DFT results

Within PBEsol ΔSCF on r²SCAN+rVV10 geometries, a surface Pt atom (bonded to 9 Pt, and to O of the adsorbate; level with the adsorbate-free surface's top heavy atom; one of 2 alike) beside the adsorbed product of the step OMe* → H2C=O* + H* (earlier: OMe is adsorbed alone) on adsorbate-free Pt (111) facet (surface coverage 0.94 nm⁻²) (remark: the program warned about the relaxation's electronic state; the product may have lower forms) is found to have a core-level Pt 4f7/2 binding energy (from the Fermi level, calibrated to one measured line) of 71.04 eV and a core-level Pt 4f7/2 binding-energy shift (relative to the substrate's own line) of -0.02 eV.